Zr5Ga3 (P63/mcm): theory against experiment

Band gap: lab: 0 eV (D8_8 (Mn5Si3 type), a metal, no gap) | calculated: PBE 0.00 eV; r²SCAN 0.00 eV; r²SCAN+rVV10 0.00 eV
Lattice constant c: lab: 5.738 Å (D8_8); 5.742 Å (Mn5Si3 type); 5.71 Å (hexagonal D8_8) | calculated: r²SCAN 5.748 Å
Lattice constant a: lab: 8.076 Å (Mn5Si3 type); 8.04 Å (Mn5Si3 type); 8.075 Å (D8_8) | calculated: r²SCAN 8.098 Å